DFT results

According to DFT-r2SCAN, a Si vacancy near the interface of SiO2 on Si(001) (model 3) (3.3 Å into the Si from interface 2, at a site bonded to 4 Si) (remark: one site in one model; shallow levels aren't counted; a nearby site is lower; a lower state of another sort isn't counted; the defect moves or rebonds away from this site; includes a wider rearrangement of the stack) has a stable charge with the Fermi level at the VBM of Si of 0.00 e and a stable charge with the Fermi level at the CBM of Si of -2 e.